Computed values

compound & space group & case & theory & remark & result \\
\hline
trigonal BaZrPd2Sb2 & P-3m1 & - & HSE06 & doubtful: it includes the strain energy of another functional's geometry & formation energy from the elements -1.09 eV atom⁻¹ \\
trigonal GaAl3N2P2 & P3m1 & (11-20) plane strained biaxially by +1.5% & OFR2 & - & mean atomic volume 15.6 Å³ per atom \\